formula  space group  system  method  remark  result  expt.
YLuSi2O7  #5  ε_[010] = +1.5%, uniaxial  MACE-MPA-0 (machine-learned potential)  -  elastic strain energy 1.087 meV/atom; uniaxial tensile stress (negative in compression) 1.792 GPa  -
Zr2HfSiO8  #65  at the lattice parameters of Zr2TiSiO8  optB88-vdW  -  computed smallest valence-to-conduction band gap at the same k-point 2.534 eV  -
Ag3In3SnSb  Pm  -  r2SCAN meta-GGA  -  unit-cell parameter a 5.666 Å; lattice constant b 4.545 Å; c 7.440 Å; density ρ 7.875 g/cm^3; mean nearest-neighbor separation 2.831 Å; β angle of the conventional unit cell 90.73 deg  -
ordered Ge0.875Sn0.125  #8  -  r2SCAN meta-GGA  doubtful: it includes the strain energy of another functional's geometry  E_f 0.03 eV/atom  -
β-Mg3As2  P-3m1  -  DFT (PBEsol)  doubtful: the k-points may have missed a band edge, or a crossing of bands  computed band gap E_g 0.88 eV  Mg3As2 (cubic, Ia-3): band gap = 2.6 eV
iron indium gallium oxide (FeInGaO4)  #160  -  DFT (PBE)  not the ground state  volume per atom 12.3 Å^3/atom  -
cadmium pyroniobate (Cd2Nb2O7)  #227  -  DFT (PBEsol)  doubtful  hole effective mass (harmonic mean over directions) 1.727 mₑ  -
Ga5P4As  I-4  -  r2SCAN meta-GGA  without LO-TO splitting  highest-frequency Γ mode without LO–TO splitting 389 1/cm  -
Ru3Co2Ga5  R-3m  -  DFT (PBE)  -  E_f -0.26 eV/atom  -
ordered Sn0.5Ge0.5Se0.5Te0.5  #38  -  DFT (PBE)  -  volume per atom 28.7 Å^3/atom  -
B2AsSb  #156  -  DFT (PBE)  -  wavenumber of the lowest-lying optical phonon at the Brillouin zone centre (negative if imaginary) 108.1 1/cm  -
Si2CGe  #8  ε_[100] = -1.2%, uniaxial  PET-OMAD-S (machine-learned potential)  -  elastic strain energy 1.434 meV/atom; uniaxial tensile stress (negative in compression) -2.498 GPa  -